MoAu5 in P-62m (+2% biaxial strain in the (0001) plane, other dimensions held) was studied in HSE06, where its calculated band gap equals 0.00 eV. Within r2SCAN+D3(BJ), Al2Se3S2 in Cm is found to have a calculated smallest direct gap of 1.836 eV. Within HSE06, MgBi2O4 in C2/m (remark: doubtful) is found to have a hole mass (harmonic mean over directions) of 1.220 m_e. Within SevenNet-l3i5 (machine-learned potential), CuRhF6 in P-3 is found to have a formation energy of -1.50 eV/atom.